{"compound": "strontium gold aluminum germanide SrAuAl₄Ge₂", "space_group": "P4/mmm", "method": "DFT-r2SCAN", "net magnetization [μB/atom]": 0.0}
{"compound": "Li₂NiOF₂", "space_group": "I4/mmm", "method": "r²SCAN+rVV10", "net magnetization [μB/atom]": 0.0}
{"compound": "intermetallic MgZr₂Be₂", "space_group": "P4/mbm", "method": "DFT-r2SCAN", "net magnetization [μB/atom]": 0.0}
{"compound": "potassium gadolinium copper oxide KGdCuO₃", "space_group": "C2/m", "method": "r²SCAN+U+rVV10", "net magnetization [μB/atom]": 0.0}
{"compound": "Sr₂Sb₂S₅", "space_group": "Pca2₁", "method": "r²SCAN+rVV10", "net magnetization [μB/atom]": 0.0}
{"compound": "Ga₄SnAs₂S", "space_group": "I4̄2m", "method": "r²SCAN+rVV10", "net magnetization [μB/atom]": 0.0}
{"compound": "Zr4Pd2O", "space_group": "Fd-3m", "method": "r²SCAN+rVV10", "remark": "the magnetic order is undecided", "net magnetization [μB/atom]": 0.1}
{"compound": "barium strontium niobium oxide Ba₃SrNb₂O₉", "space_group": "P6₃/mmc", "method": "DFT-r2SCAN", "net magnetization [μB/atom]": 0.0}
{"compound": "Ba2ZnS3", "space_group": "Pnma", "method": "DFT-HSE06", "net magnetization [μB/atom]": 0.0}
{"compound": "BaMn(CO₃)F₂", "space_group": "P6₃/m", "method": "r²SCAN+U", "net magnetization [μB/atom]": 0.0}
{"compound": "Sc10Ge3Te3", "space_group": "P-62m", "method": "r²SCAN+rVV10", "net magnetization [μB/atom]": 0.2}
{"compound": "AlGeSe₃", "space_group": "R3̄", "method": "r²SCAN+rVV10", "net magnetization [μB/atom]": 0.0}
{"compound": "MoAs2O6", "space_group": "Aea2", "method": "r²SCAN+rVV10", "net magnetization [μB/atom]": 0.0}
{"compound": "HgBe2S3", "space_group": "Fdd2", "method": "r²SCAN+rVV10", "net magnetization [μB/atom]": 0.0}
{"compound": "lanthanum tin oxide La₅Sn₂O₁₂", "space_group": "C2/m", "method": "DFT-r2SCAN", "net magnetization [μB/atom]": 0.1}
{"compound": "ordered Hg₀.₂₅Zn₁.₇₅Ta₂O₇", "space_group": "C2", "method": "r²SCANh", "net magnetization [μB/atom]": 0.0}
{"compound": "ordered Mg₁.₅Zn₀.₅Ag₃", "space_group": "P2₁/m", "method": "DFT-r2SCAN", "net magnetization [μB/atom]": 0.0}
{"compound": "calcium copper vanadium oxide Ca₇CuV₈O₁₆", "space_group": "C2/m", "method": "r²SCAN+U", "net magnetization [μB/atom]": 0.0}
{"compound": "strontium titanium oxide Sr₃Ti₃O₈", "space_group": "C2/m", "method": "DFT-r2SCAN", "remark": "the magnetic order is undecided", "net magnetization [μB/atom]": 0.1}
{"compound": "intermetallic Lu₂Ni₂Pb", "space_group": "Cmmm", "method": "DFT-r2SCAN", "net magnetization [μB/atom]": 0.0}
{"compound": "manganese niobium oxide Mn₃Nb₆O₁₁", "space_group": "P3̄m1", "method": "DFT-HSE06", "net magnetization [μB/atom]": 0.0}
{"compound": "calcium orthogermanate (Ca₂GeO₄)", "space_group": "I4₁/acd", "method": "DFT-r2SCAN", "net magnetization [μB/atom]": 0.0}
{"compound": "SrRh6Sb4", "space_group": "P-6m2", "method": "DFT-r2SCAN", "net magnetization [μB/atom]": 0.0}
{"compound": "NbCu", "space_group": "Pmmn", "method": "r²SCAN+rVV10", "net magnetization [μB/atom]": 0.0}
{"compound": "Cu₂GeTe₂Se", "space_group": "Cmc2₁", "method": "DFT-r2SCAN", "net magnetization [μB/atom]": 0.0}
{"compound": "lithium hexafluoroantimonate (LiSbF₆)", "space_group": "R3̄", "method": "DFT-r2SCAN", "net magnetization [μB/atom]": 0.0}
{"compound": "yttrium niobium nitride YNb₃₁N₃₂", "space_group": "Pm3̄m", "method": "DFT-r2SCAN", "net magnetization [μB/atom]": 0.0}
{"compound": "Sc₃AsS₂", "space_group": "Immm", "method": "DFT-r2SCAN", "net magnetization [μB/atom]": 0.0}
{"compound": "ordered BaHf₀.₁₂₅Ti₀.₈₇₅O₃", "space_group": "I4mm", "method": "r²SCAN+U", "net magnetization [μB/atom]": 0.0}
{"compound": "RaNbO₂N", "space_group": "P4/mmm", "method": "r²SCAN+rVV10", "net magnetization [μB/atom]": 0.0}
{"compound": "intermetallic Ce₃In", "space_group": "Pm3̄m", "method": "r²SCAN+rVV10", "net magnetization [μB/atom]": 1.1}
{"compound": "ordered Zn₂Ta₀.₈₇₅Nb₀.₁₂₅N₃", "space_group": "Pm", "method": "r²SCANh", "net magnetization [μB/atom]": 0.0}